First-principles data

Within PET-MAD-S 1.6 (machine-learned potential), Ca2Au (Cmce) (remark: doubtful: it relaxed to a cell whose proportions differ from the given one's by over 8%) is found to have a ΔEf of -0.52 eV per atom.

Sn3ZnO4 (Amm2) was studied in rVV10, where its frequency of the lowest Γ-point optical mode (negative values denote imaginary frequencies) equals 67.09 cm⁻¹.

monoclinic NaTlZnS2 (C2/m, #12) was studied in HSE, where its calculated smallest direct gap equals 2.422 eV.

Within BEEF-vdW, triclinic AgCuGa2SeSTe2 (P1, #1) is found to have a volume per atom of 26.7 Å3/atom.